double perovskite barium zinc tungstate by WC => theoretical bandgap energy 2.9 eV
Cu3Au-type PtCu3, under an applied pressure of 4.5 GPa by DFT-PBEsol => theoretical bandgap energy 0.0 eV [experiment: PtCu3 (ordered L1_2, Pm-3m) at ambient pressure: band gap = 0 eV (metallic, no gap)]